Simulation summary

| formula | symmetry | system | theory | remark | result |
|---|---|---|---|---|---|
| amorphous Ti69Ir25Zr6 | - | - | r2SCAN | a learned potential made the glass | modulus of elasticity in tension 94.944 GPa |
| Na3Ce3SnS8 | R-3m | - | r²SCAN+rVV10 | - | mean net atomic charge of Na from Bader analysis 0.86 e; mean net atomic charge of Ce from Bader analysis 1.90 e; mean net atomic charge of Sn from Bader analysis 1.57 e; mean net atomic charge of S from Bader analysis -1.23 e |
| Tl$_{2}$CuCrS$_{4}$ | Fddd, orthorhombic | - | r²SCAN+SOC | - | orbital moment μ$_{L}$ of Cr for b-axis magnetisation -0.005 μB |
| LaIrPdSn$_{2}$ | P4/nmm, tetragonal | 193Ir Mössbauer spectrum | r2SCAN | - | Ir Mössbauer ΔE$_{Q}$ 0.04 mm/s; iridium electric field gradient (V$_{zz}$) 0.24 ×10²¹ V/m²; quadrupole asymmetry parameter for iridium 0.00 |
| Te2SO7 | Pmn21 | V on Te's site, in the growth that favours it most | r²SCAN+rVV10 with HSE06 band edges | further charges may be stable | defect formation energy at the valence band maximum (q = +1) -0.92 eV; defect formation energy at the valence band maximum (q = 0) 1.06 eV; defect formation energy at the valence band maximum (q = -1) 3.55 eV |
| zirconium trichloride | P6$_{3}$/mcm, hexagonal | - | RPBE | - | net magnetic moment μ 0.00 μ_B/atom |
| ordered Cd$_{0.2}$Zn$_{0.8}$O | I$\bar{4}$m2, tetragonal | substitutional aluminum impurity at the zinc site, lattice site 4e (0, 0, 0.39), growth environment where the defect forms most readily | r²SCAN with HSE06 band edges | further charges may be stable | defect formation energy at the valence band maximum (q = 0) -0.05 eV |
| LaAuGa$_{5}$ | P4/mmm, tetragonal | 197Au Mössbauer spectrum | r2SCAN | - | Au Mössbauer ΔE$_{Q}$ -0.18 mm/s; gold electric field gradient (V$_{zz}$) -1.74 ×10²¹ V/m²; quadrupole asymmetry parameter for gold 0.00 |